Q: What does GW (G₀W₀@PBEsol) give for SnPtS4 (P3m1) (ε_biax = -2% in the (0001) plane)?
A: The theoretical smallest direct gap is 2.222 eV.